Q: What does one-shot HSE06 on r²SCAN+rVV10 orbitals and geometries give for a t-Hf0.5Zr0.5O2 (101) slab in vacuum (P42/nmc, 6 cation layers) (indexed on a 3.6 × 3.6 × 5.2 Å cell, Hf and Zr in alternate planes, bare, doped with 2 N for O and 1 O vacancy per 45 Å² cell, dopants in the middle layers) (remark: not checked against measurements; the doped film is only metastable)?
A: The dissolution energy of N from NH3 with formation of H2O is 2.667 eV per N.

Q: What does PBEsol on r²SCAN+rVV10 geometries give for a free-standing (101) film of 6 cation layers cut from tetragonal (P42/nmc) HfO2 (indexed on a 3.6 × 3.6 × 5.2 Å cell, bare, doped with 1 N for O and 1 F for O per 45 Å² cell, dopants in the outermost cation layer) (remark: not checked against measurements; the doped film is only metastable)?
A: The solution energy (taking up HF and NH3 and giving off H2O) is 0.939 eV per N and the ΔE_vac(doped) − ΔE_vac(undoped) with ΔE_vac taken as dopant-side face minus far face is -0.27 eV.